{"formula": "intermetallic La8RuAl2", "sg": "C2/m, no. 12", "xc": "r²SCAN", "Al 3p electron count per atom (filled states)": 2.1, "aluminum 3p band centre (filled states only, Fermi level at zero) [eV]": -1.29}